PBE predicts that a sheet of 2H-CdI2 (P-3m1) (1 layer) has an electron effective mass m* of 0.47 mₑ.
PBEsol predicts that CsF6KPd (F-43m) has an electron effective mass m* of 2.64 mₑ.
r2SCAN+rVV10 gives a sheet of SnPb3O4 (I4mm) (1 layer) an electron effective mass m* of 0.47 mₑ.
r2SCAN+rVV10 predicts that Cd3Mg2SSe5Zn (P3m1) has an electron effective mass m* of 0.17 mₑ.